| Formula | Space group | System | Functional | Remark | Result | measured |
|---|---|---|---|---|---|---|
| CdZn2Se3 | #119 | V_{Cd}^×, supercell of 30 atoms | r2SCAN | - | calculated maximum bandgap in the neighbourhood of the Fermi energy 1.588 eV; calculated gap between the highest occupied and lowest unoccupied levels 0.000 eV | - |
| ordered In0.875Ga0.125Se | #156 | - | r2SCAN+D3(BJ) | - | a 3.987 Å; unit cell dimension c 33.60 Å | - |
| Ti2TaAl9 | #69 | V_{Ti}^×, supercell of 36 atoms | r2SCAN | - | mean outward relaxation of the nearest neighbours around the defect -0.019 Å; maximum host-atom displacement Δr_max 0.143 Å | - |
| AuCu2Zn | #22 | - | PBEsol | - | DOS near EF (about ±0.4 eV) 0.296 states/eV per atom; polycrystalline shear modulus in the Voigt-Reuss-Hill approximation 40.60 GPa; aggregate Young's modulus Y (VRH) 112.1 GPa; polycrystalline Poisson's ratio ν (Hill average) 0.381; polycrystalline longitudinal sound velocity 4.164 km/s; transverse sound velocity vt of the polycrystalline aggregate 1.828 km/s | - |
| La2Ru2Ga2C (100) | #12 | 12.9 Å thick film | PBEsol | - | specific surface energy 1.80 J/m2 | - |
| ScInAl2N4 | C2/m | (010) surface, 6.1 Å film | HSE06 | - | ionisation energy 4.77 eV | - |
| Ge3Bi12Si2Te19 | #157 | dopants far apart | MS0 | - | calculated gap between the highest occupied and lowest unoccupied levels 0.000 eV | - |
| Rb2KAt3 | P-3m1 | neutral At vacancy (next to 3 K and 3 Rb), 24-atom cell | HSE06 | - | calculated maximum bandgap in the neighbourhood of the Fermi energy 3.187 eV; calculated gap between the highest occupied and lowest unoccupied levels 0.000 eV | - |
| TaTi3Mo2Pt2 | #107 | - | PET-OMAD-S (machine-learned potential) | - | average volume per atom 15.6 Å3/atom | - |
| neptunium monosulfide (001) | #225 | 10.8 Å thick film | PBEsol+D4 | - | net spin moment 1.99 μ_B/atom | - |
| β-wolfram (311) | - | 5.1 Å thick film | r2SCAN+SOC | doubtful: it includes the strain energy of another functional's geometry | specific surface energy 3.81 J/m2 | W (Im-3m): mean surface energy 2.9 J/m² (crystal-vapor) |
| NaCuCdS2 | #156 | Ag_{Cd}, 1 out of 9 | r2SCAN | - | a 3.940 Å; unit cell dimension c 7.426 Å; mean dopant-site bond length (CN = 4) 2.615 Å; atomic volume change ΔΩ/Ω0 -0.272 % | - |
| NaAgGa2Se4 | #82 | - | r2SCAN | - | average volume per atom 25.8 Å3/atom | - |
| Ga2Al2BAs5 | #8 | V_{Al}^× (site 1 of 2), 30-atom supercell, referenced to the pure elements | PBEsol | - | ΔEf 3.27 eV | - |
| Hf3Ta2Ga3 | #162 | Ta_{Ga}^×, supercell of 48 atoms | r2SCAN | - | DOS near EF (about ±0.4 eV) 0.507 states/eV per atom | - |
| Sc3RuGa2Al3 | P-62m | (10-10) surface, 11.4 Å film | r2SCAN | - | WF 3.68 eV | - |
| Sc4BiSe2 | #11 | V_{Bi}^×, 28-atom supercell, referenced to the pure elements | PBEsol | - | ΔEf 2.92 eV | - |
| ScIrSn (10-10) | #189 | 19.5 Å thick film | PET-MAD-S 1.6 (machine-learned potential) | - | specific surface energy 1.70 J/m2 | - |
| CoGe2 | C2/m | (100) surface, 10.8 Å film | HISS | - | DOS near EF (about ±0.2 eV) 0.323 states/eV per atom | - |
| Be2Re | - | (10-10) surface slab, ~11 Å thick, outermost Be replaced by Zn | HSE06 | - | WF 4.47 eV | - |
| BaCuCrTeS2 | #11 | - | PBE0 | doubtful: it includes the strain energy of another functional's geometry | E_mix (ref. BaCuCrTe3 and BaCuCrS3, both P21/m) 40.66 meV per atom | - |
| ScPt2Si (110) | #63 | 10.3 Å thick film | r2SCAN | - | specific surface energy 1.99 J/m2 | - |
| Cu2CoBr4 (101) | #121 | 9.9 Å thick film | r2SCAN+rVV10 | - | net spin moment 0.43 μ_B/atom | - |
| Gd2ZnO4 | C2/m | neutral Gd vacancy (site 2 of 2), 28-atom cell | r2SCAN | doubtful: the cell isn't fully relaxed | calculated maximum bandgap in the neighbourhood of the Fermi energy 3.040 eV; calculated gap between the highest occupied and lowest unoccupied levels 0.000 eV | - |